compound; symmetry; observed; functional; calculated band-gap energy [eV]
Cu3N; Pm-3m, cubic; band gap = 1.75 eV; SCAN; 0.23
YbAs; Fm-3m, cubic; band gap = 0 eV (a metal, no gap); r2SCAN+rVV10, corrected for spin-orbit coupling; 0.00